Formula	Space group	Case	Theory	Remark	EA [eV]
cobalt(III) chloride	P-31m, trigonal	2D sheet, 3 layers	HSE06 hybrid DFT	-	4.86
Te2As2Se	-	2D sheet	r2SCAN meta-GGA	-	4.09
Mo2S3Te	P2/m	sheet, 1 layer	SCAN+rVV10	doubtful	4.62
Cs2ThCl6	Fm-3m	(111) surface, 6.2 Å film	r2SCAN+rVV10	-	1.97
Mg2BN2Br	C2/c, monoclinic	(010) surface plane, 9.9 Å film	LAK	-	2.69
Tl2ReCl6	Fm-3m, cubic	(111) surface plane, 5.6 Å film	PBEsol+SOC	not the ground state	4.90
In3Ga2As3Sb2	Imm2, orthorhombic	(100) surface plane, 8.6 Å film	DFT (PBEsol)	-	4.01
BiIn2Sb3Te9	Cm, monoclinic	2D sheet, 1 layer	vdW-DF-C09	-	4.74
CaPb2O2Cl2	-	Sn substituting for Pb in a sheet, 1 in 10	HSEsol	doubtful	2.97
Li2CaAg2As2	R-3m, rhombohedral	(11-20) surface plane, 11.0 Å film	HSE06 hybrid DFT	-	4.09
CdPbAsP	Cc, monoclinic	(010) surface plane, 4.3 Å film	r2SCAN meta-GGA	-	4.34
CuC2NH2Br	P-1, triclinic	2D sheet, 1 layer	TASK	-	3.32
SiSbTe3	R-3, rhombohedral	2D sheet, 1 layer	vdW-DF2	-	3.88
sodium monophosphide	-	(001) surface slab, about 10 Å thick, with Cs for the outermost Na	HSEsol	-	0.79
Ga2SiSe	I-42d, tetragonal	(110) surface plane, 4.0 Å film	HISS	-	3.66
BeHg2Te3	Cmc21, orthorhombic	(100) surface plane, 19.6 Å film	DFT (PBEsol)	-	4.04